DFT results

indium nitride (P63mc, hexagonal), wurtzite structure, in shear on (0001) along [1-100], other stresses relaxed by r²SCAN -> true shear stress (at 1.4% shear strain) 0.71 GPa, true shear stress (at 3.5% shear strain) 1.76 GPa, true shear stress (at 7% shear strain) 3.47 GPa, true shear stress (at 10.5% shear strain) 5.05 GPa, true shear stress (at 14% shear strain) 6.46 GPa, true shear stress (at 17.5% shear strain) 7.69 GPa